crystal, space group, functional, magnetic moment [μB/atom]
tetragonal Eu2 H2 N2 Ru1, I4/mmm, r2SCAN, 1.6